DFT (r2SCAN) gives MgZrN2 (Pnma) a calculated widest gap near the Fermi level of 1.785 eV and a calculated gap between filled and empty levels of 1.785 eV.